DFT results

We ran harmonic transition-state theory on rev-vdW-DF2 on *CH<sub>3</sub>CH<sub>2</sub>CH<sub>2</sub>N(CH<sub>3</sub>)CH<sub>3</sub> → *CH<sub>3</sub>CHCH<sub>2</sub>N(CH<sub>3</sub>)CH<sub>3</sub> + *H on Ni<sub>2</sub>Al<sub>3</sub>(10-11) (Al-terminated) (remark: this method missed its lab check on barriers) and found that its log₁₀ of the forward rate constant k<sub>f</sub> (s⁻¹) at 200 °C is 3.6, its log₁₀ of the forward rate constant k<sub>f</sub> (s⁻¹) at 300 °C is 5.1, its log₁₀ of the forward rate constant k<sub>f</sub> (s⁻¹) at 400 °C is 6.1, its log10 of the reverse rate constant in s⁻¹ at 300 °C, per site at unit coverages is -1.1 and its log10 of the reactive sticking coefficient at 300 °C is -3.3. We ran r2SCAN+rVV10 on Sb on Pb's site in galena (PbS) (space group Fm-3m) and found that its Bader charge of the Sb atom in charge state +1 is 1.27 e.